| compound | symmetry | functional | remark | largest atom-resolved magnetic moment [μ_B] | net magnetization [T] | absolute spin polarisation at the Fermi level [%] |
|---|---|---|---|---|---|---|
| Y10Tl4C3 | I4/mmm | DFT (r2SCAN) | the magnetic order is undecided | 0.13 | 0.04 | 53 |
| Mg₅O₃₀Ti₁₃ | Pm | DFT (r2SCAN) | the magnetic order is undecided | 0.44 | 0.04 | 85 |